{"compound": "ordered W₀.₅Mo₀.₅S₂", "system": "atomically thin sheet, uniaxially strained in-plane by +1.5%, normal to a shortest lattice vector, remaining dimensions unchanged", "method": "PBEsol", "strain energy per atom [meV/atom]": 2.698, "σ2D (uniaxial, tensile positive) [N/m]": 2.112}
{"compound": "KH3F4", "space_group": "R-3c", "system": "+1.5% uniaxial strain along [1-100]", "method": "LDA", "remark": "doubtful: it relaxed to a cell whose proportions differ from the given one's by over 8%", "strain energy per atom [meV/atom]": 0.345, "uniaxial stress (tension positive) [GPa]": 0.769}
{"compound": "Al6 N8 Si1 Zn1", "space_group": "No. 6", "system": "ε_biax = +1.5% in the (010) plane", "method": "PBE", "strain energy per atom [meV/atom]": 5.737, "direction-averaged in-plane stress σip (positive for tension) [GPa]": 5.717}
{"compound": "Ba2 O9 Pb1 Sn3", "space_group": "No. 123", "system": "+2% strain applied along the [100] axis", "method": "r2SCAN", "strain energy per atom [meV/atom]": 3.816, "uniaxial stress (tension positive) [GPa]": 4.489}
{"compound": "Zr2Rh4AlSb", "space_group": "R-3m", "system": "-1% biaxial strain in the (0001) plane", "method": "MACE-MPA-0 (machine-learned potential)", "strain energy per atom [meV/atom]": 2.963, "direction-averaged in-plane stress σip (positive for tension) [GPa]": -2.838}
{"compound": "SnSiO4", "space_group": "Pc", "system": "-2% biaxial strain in the (001) plane", "method": "PBEsol", "strain energy per atom [meV/atom]": 2.498, "direction-averaged in-plane stress σip (positive for tension) [GPa]": -1.345}
{"compound": "monoclinic BaBiO₃", "space_group": "No. 12", "system": "ε_biax = +1% in the (100) plane", "method": "r²SCAN+D4", "strain energy per atom [meV/atom]": 2.392, "direction-averaged in-plane stress σip (positive for tension) [GPa]": 2.542}
{"compound": "Mo1 S2 Se2 W1", "system": "atomically thin sheet, strained +0.8% along both in-plane axes", "method": "GFN1-xTB (tight binding)", "strain energy per atom [meV/atom]": 1.412, "mean normal membrane stress (tension positive) [N/m]": 0.891}
{"compound": "C1 Hf5 N4", "space_group": "No. 166", "system": "ε_biax = -1.2% in the (0001) plane", "method": "PET-OMAD-S (machine-learned potential)", "strain energy per atom [meV/atom]": 4.913, "direction-averaged in-plane stress σip (positive for tension) [GPa]": -5.702}
{"compound": "C1 N5 Ti6", "space_group": "No. 10", "system": "[010]–[100] shear strain: +2.25%", "method": "GFN1-xTB (tight binding)", "strain energy per atom [meV/atom]": 1.643, "τ_shear [GPa]": 2.482}
{"compound": "ordered Sn₀.₂₅Si₀.₇₅O₂", "space_group": "No. 10", "system": "+1.5% strain applied along the [001] axis", "method": "rigid-ion Morse (force field)", "strain energy per atom [meV/atom]": 2.086, "uniaxial stress (tension positive) [GPa]": 4.840}
{"compound": "Al2 Ru1 Ti1 W1", "space_group": "No. 107", "system": "+2% strain applied along the [100] axis", "method": "PBEsol", "remark": "doubtful", "strain energy per atom [meV/atom]": 1.734}
{"compound": "LaCuOS", "space_group": "P4/nmm", "system": "-1.5% uniaxial strain along [110]", "method": "PBEsol", "strain energy per atom [meV/atom]": 1.515, "uniaxial stress (tension positive) [GPa]": -1.928}
{"compound": "ScTaO4", "space_group": "Cmmm", "system": "-3% biaxial strain in the (100) plane", "method": "MACE-MPA-0 (machine-learned potential)", "strain energy per atom [meV/atom]": 33.60, "direction-averaged in-plane stress σip (positive for tension) [GPa]": -15.82}
{"compound": "HP3-SiS₂", "system": "ε_biax = +0.8% in the (001) plane", "method": "WC", "strain energy per atom [meV/atom]": 0.032, "direction-averaged in-plane stress σip (positive for tension) [GPa]": 0.171}
{"compound": "ordered Sc₀.₇₅Ga₀.₂₅N", "space_group": "No. 166", "system": "+2.25% strain applied along the [112̄0] axis", "method": "PBEsol", "strain energy per atom [meV/atom]": 5.217, "uniaxial stress (tension positive) [GPa]": 6.902}
{"compound": "ordered Ge₀.₂Si₀.₈C", "space_group": "No. 119", "system": "-1.2% strain applied along the [110] axis", "method": "WC", "remark": "doubtful: it includes the strain energy of another functional's geometry", "strain energy per atom [meV/atom]": 1.915}
{"compound": "cubic ZnSe", "system": "ε_biax = -1.5% in the (110) plane", "method": "PBEsol", "strain energy per atom [meV/atom]": 4.109, "direction-averaged in-plane stress σip (positive for tension) [GPa]": -1.846}
{"compound": "Cd1 Mg1 O6 Zn4", "space_group": "No. 156", "system": "+0.5% strain applied along the [11̄00] axis", "method": "PBEsol", "strain energy per atom [meV/atom]": 0.090, "uniaxial stress (tension positive) [GPa]": 0.499}
{"compound": "In5PAs2Sb2", "space_group": "Cm", "system": "-1.2% biaxial strain in the (010) plane", "method": "PBEsol", "strain energy per atom [meV/atom]": 2.678, "direction-averaged in-plane stress σip (positive for tension) [GPa]": -1.196}
{"compound": "O6 Pb2 Sn1 Ti1", "space_group": "No. 99", "system": "ε_biax = +2% in the (001) plane", "method": "MACE-MPA-0 (machine-learned potential)", "strain energy per atom [meV/atom]": 6.001, "direction-averaged in-plane stress σip (positive for tension) [GPa]": 3.582}
{"compound": "As1 Bi1 K2 S6 Sn1", "space_group": "No. 143", "system": "ε_biax = +2% in the (0001) plane", "method": "PET-OMat-S (machine-learned potential)", "strain energy per atom [meV/atom]": 5.064, "direction-averaged in-plane stress σip (positive for tension) [GPa]": 1.421}
{"compound": "Ti₄AlN₃ MAX phase", "system": "(0001) plane strained biaxially by +3%, remaining dimensions unchanged", "method": "PBEsol", "strain energy per atom [meV/atom]": 30.93, "direction-averaged in-plane stress σip (positive for tension) [GPa]": 13.99}
{"compound": "Al1 B3 Sb4", "space_group": "No. 215", "system": "[001]–[110] shear strain: +4.5%", "method": "B3PW91", "remark": "doubtful: it includes the strain energy of another functional's geometry", "strain energy per atom [meV/atom]": 10.02}